First-principles data

[hybrid DFT (HSE06)] As2 Bi1 Se1 Y4 (P2/m), neutral As monovacancy (site 2 of 2), supercell size: 32 atoms: density of states N(E) averaged over approximately E_F ± 0.4 eV = 0.276 states/eV per atom
[HISS] Sr2Pt4GaAl3 (P-4m2), neutral Pt vacancy (site 2 of 3), 30-atom cell: density of states N(E) averaged over approximately E_F ± 0.4 eV = 0.341 states/eV per atom
[OFR2] Ge3 Hf3 Zr2 (P6₃/mcm): density of states N(E) averaged over approximately E_F ± 0.4 eV = 0.507 states/eV per atom
[DFT (r2SCAN)] Co5 Cu2 (R3̄m): density of states N(E) averaged over approximately E_F ± 0.4 eV = 0.693 states/eV per atom, spin polarization near the Fermi level = -61.90 %, largest single-site spin moment (m_max) = 1.889 Bohr magnetons
[SCAN+rVV10] Pd1 Pt6 (C2/m): density of states N(E) averaged over approximately E_F ± 0.4 eV = 1.427 states/eV per atom
[hybrid DFT (HSE06)] B4 Fe1 Mn3 (Pm), Cr incorporated on the Fe sublattice, 1-in-4 replacement: density of states N(E) averaged over approximately E_F ± 0.4 eV = 0.221 states/eV per atom, spin polarization near the Fermi level = 2.56 %, total spin magnetic moment of the cell = 36.16 Bohr magnetons, largest single-site spin moment (m_max) = 2.773 Bohr magnetons
[r²SCAN+SOC] Ge1 La2 Ni4 P3 (Cmm2), Sb incorporated on the P sublattice (site 3 of 3), 1-in-9 replacement: density of states N(E) averaged over approximately E_F ± 0.4 eV = 0.464 states/eV per atom
[mBEEF] Au1 In3 Mg12 (P4/mmm), neutral Mg monovacancy (site 5 of 5), supercell size: 32 atoms (remark: doubtful): density of states N(E) averaged over approximately E_F ± 0.4 eV = 0.432 states/eV per atom